Simulation summary

With PBE+U, we obtain for CrNa4KO4 (space group Pmn21, orthorhombic) a maximum site-projected spin moment of 2.850 μ_B.

With PBE+D3(BJ), we obtain for TiSnS4 (space group P2/m, monoclinic) an average nearest-neighbor distance at the 6-coordinate Ti site of 2.450 Å.

With DFT-PBE, we obtain for Ba4KSb3O (space group I4/mcm, tetragonal) (ε = +2% along [001], all other strain components zero) an average nearest-neighbour interatomic distance of 2.902 Å, a shortest center-to-vertex distance in the O coordination polyhedron of 2.581 Å and a longest center-to-vertex distance in the O coordination polyhedron of 2.581 Å.

With vdW-DF-cx, we obtain for Hf3Si3N8 (space group P-6, hexagonal) a calculated band-gap energy of 2.17 eV.

Calculations on FeBi2AlO6 (space group R3, rhombohedral) with DFT-PBE (remark: doubtful: it includes the strain energy of another functional's geometry) yield an E_form of -1.60 eV per atom.

Calculations on L1₀-ordered AgAu ([100] axis strained uniaxially by +1.5%) with PBE+D3(BJ) yield a frequency of the lowest Γ-point optical mode (negative values denote imaginary frequencies) of 103.1 cm^-1.

Calculations on Ba2HfZrO6 (space group Fm-3m) (at 3 GPa) with DFT-PBEsol yield an electron effective mass of 0.46 m_e.

Calculations on W2SSe3 (space group P3m1) (-1.2% biaxial strain in the (0001) plane) with rev-vdW-DF2 yield an a-axis length of 3.229 Å, a unit-cell parameter c of 12.99 Å, a density ρ of 9.015 g/cm^3, an average nearest-neighbour interatomic distance of 2.497 Å, a shortest center-to-vertex distance in the W coordination polyhedron of 2.421 Å and a longest center-to-vertex distance in the W coordination polyhedron of 2.540 Å.